Computed values

When Nb (space group Im-3m) is calculated with DFT (r2SCAN), the D(E) averaged from about 0.2 eV below to about 0.2 eV above EF is 1.449 states/eV per atom and the average Fermi velocity is 5.867 10⁵ m/s.